Simulation summary

GW (G0W0 from r²SCAN) gives the neutral V_Te defect (site 5 of 6) in Cd8SSeTe6 (Cm) (32 atoms per supercell) a calculated largest eigenvalue gap in the neighborhood of the Fermi level of 1.332 eV and a calculated HOMO-LUMO gap of 1.332 eV.